With MACE-MPA-0 (machine-learned potential), we obtain for Al3BAs4 (space group P-43m) a volume of 20.9 Å³ per atom.

Calculations on Sn2SiGeO8 (space group Immm) with DFT-PBEsol yield a mean distance from Si to its 6 nearest neighbours of 1.832 Å.

With PBE+D3, we obtain for the (11-20) surface of NaLaO2 (space group R-3m) (5.5 Å film) an electron affinity of 1.00 eV.

Calculations on Co-site Mn (Mn_Co) in CoNiSi4 (space group P4/mmm) (1/4 substitution) with DFT (LDA) yield a density of states within about 0.4 eV of the Fermi level of 0.298 states/eV per atom.

With DFT (r2SCAN), we obtain for neutral antisite As on the Ga sublattice (As_Ga) (site 5 of 5) in Ga5AlPAs5 (space group Pm) (vs. pure elements, 24 atoms/cell) (remark: doubtful: it includes the strain energy of another functional's geometry) a formation energy of 2.28 eV.

With DFT-PBE, we obtain for Sc2Nb2AuAg (010) (space group Cm) (9.1 Å slab) a density of states within about 0.2 eV of the Fermi level of 0.935 states/eV per atom.

With DFT-PBEsol, we obtain for Pb2BiSb3O6S6 (space group P1) a volume of 19.1 Å³ per atom.

Calculations on a neutral vacancy on the La sublattice (V_La) in LaYAl2O6 (space group R32) (calculated in a cell of 40 atoms) with DFT-PBEsol yield a net spin moment of the cell of 2.979 μB and a largest spin moment on one atom of 0.321 μB.